Computed values

1. ordered Ta0.5Nb0.5C (P-6m2): SevenNet-0 (machine-learned potential) formation energy per atom -0.21 eV/atom
2. ordered Ta0.5Nb0.5W (P2/m), Zr on the Nb site, 25% Zr: DFT-PBEsol density of states within about 0.4 eV of the Fermi energy 0.799 states/eV per atom
3. (0001)-oriented 1T-MnLi2O2 surface, 20.9 Å film: rigid-ion Morse (force field) surface energy per unit area 0.69 J m⁻²
4. CdZn2S3 (cadmium zinc sulfide) (I-4m2), (100)-oriented surface, 7.9 Å film: HSE06@PBE calculated bandgap 2.97 eV
5. Ga2NP (P3m1): DFT-PBE a 3.553 Å, lattice constant c 5.902 Å, theoretical density 4.745 g/cc, average nearest-neighbor distance 2.090 Å, smallest interatomic separation 1.979 Å
6. HfSnS4 (hafnium tin sulfide) (Imma): DFT-r2SCAN a 7.295 Å, unit-cell parameter b 7.346 Å, lattice constant c 10.51 Å
7. ordered Si0.5Ge0.5 (Cm), neutral vacant Ge site (site 4 of 6), 36-atom cell, Ge-rich: DFT-PBE energy of formation 3.01 eV
8. ScInAlAs3 (scandium indium aluminum arsenide) (P3m1), neutral In self-interstitial, 24-atom cell: DFT-PBEsol displacement d_max of the most displaced host atom 2.196 Å
9. (111)-oriented δ′-Al3Li surface (Pm-3m), 20.9 Å film: DFT-r2SCAN workfunction 3.96 eV
10. CaGaGe (calcium gallium germanide) (P6_3/mmc), neutral vacant Ge site, 36-atom cell: PBE+D3 density of states within about 0.4 eV of the Fermi energy 0.269 states/eV per atom
11. GeBiSbSe4, Mg on the Sb site in a sheet, 1 in 4: DFT-PBE (remark: doubtful: it includes the strain energy of another functional's geometry) energy of substitution -1.95 eV
12. ZrCl3 (zirconium trichloride) (P6_3/mcm), Hf on the Zr site, 1 in 6: PBE+D3(BJ) (remark: doubtful) density of states within about 0.4 eV of the Fermi energy 0.280 states/eV per atom